Simulation summary

Q: What does DFT-PBE give for a (001)-oriented NbTi2N3 surface (I4/mmm) (12.9 Å film)?
A: The mean distance to the nearest neighbour is 2.092 Å, the distance between the film's outermost nuclei is 10.92 Å and the shortest distance between two atoms is 2.010 Å.

Q: What does DFT-PBEsol give for a (11-20)-oriented CdAu surface (P-6m2) (6.1 Å film)?
A: The mean distance to the nearest neighbour is 2.689 Å, the distance between the film's outermost nuclei is 4.694 Å and the shortest distance between two atoms is 2.603 Å.

Q: What does DFT-PBE give for a (110)-oriented gallium antimonide surface (13.2 Å film)?
A: The mean distance to the nearest neighbour is 2.681 Å, the distance between the film's outermost nuclei is 11.54 Å and the shortest distance between two atoms is 2.665 Å.

Q: What does DFT-PBEsol give for an ultrathin sheet of Hf3Se2S4?
A: The mean distance to the nearest neighbour is 2.552 Å, the height between the outermost atoms is 3.229 Å, the lattice constant a is 6.284 Å, the lattice constant b is 10.88 Å, the mean distance from Se to its 3 nearest neighbours is 2.660 Å and the mean distance from S to its 3 nearest neighbours is 2.524 Å.

Q: What does DFT-PBE give for the (100) surface of Hf5C2N3 (R-3m) (11.2 Å film)?
A: The mean distance to the nearest neighbour is 2.183 Å, the distance between the film's outermost nuclei is 10.18 Å and the shortest distance between two atoms is 2.005 Å.

Q: What does DFT-PBEsol give for a (10-11)-oriented ilmenite-type sodium niobium oxide surface (R-3) (13.3 Å film)?
A: The mean distance to the nearest neighbour is 1.965 Å, the distance between the film's outermost nuclei is 12.82 Å and the shortest distance between two atoms is 1.769 Å.

Q: What does DFT-PBEsol give for a (001)-oriented orthorhombic platinum silicide surface (Pnma) (5.9 Å film)?
A: The mean distance to the nearest neighbour is 2.406 Å, the distance between the film's outermost nuclei is 4.843 Å and the shortest distance between two atoms is 2.381 Å.

Q: What does DFT-PBEsol give for a (100)-oriented TiGeSi surface (Fdd2) (3.7 Å film)?
A: The mean distance to the nearest neighbour is 2.491 Å, the distance between the film's outermost nuclei is 2.784 Å and the shortest distance between two atoms is 2.461 Å.

Task: estimate the DFT-PBE result for an ultrathin sheet of Bi2Sb2SeS5.
Answer: mean distance to the nearest neighbour 2.764 Å, height between the outermost atoms 6.735 Å, lattice constant a 4.015 Å, lattice constant b 6.955 Å and mean distance from S to its 3 nearest neighbours 2.766 Å

Q: What does DFT-PBEsol give for a (11-20)-oriented SnZnTe3 surface (R3m) (6.3 Å film)?
A: The mean distance to the nearest neighbour is 2.688 Å, the distance between the film's outermost nuclei is 4.988 Å and the shortest distance between two atoms is 2.471 Å.

Q: What does DFT-r2SCAN give for a (11-20)-oriented anti-CdCl2-type diyttrium carbide surface (7.1 Å film)?
A: The mean distance to the nearest neighbour is 2.289 Å, the distance between the film's outermost nuclei is 5.408 Å and the shortest distance between two atoms is 2.280 Å.

Q: What does DFT-PBE give for a (010)-oriented ordered Sn0.5Si0.5O2 surface (Cmmm) (9.8 Å film)?
A: The mean distance to the nearest neighbour is 1.864 Å, the distance between the film's outermost nuclei is 8.850 Å and the shortest distance between two atoms is 1.737 Å.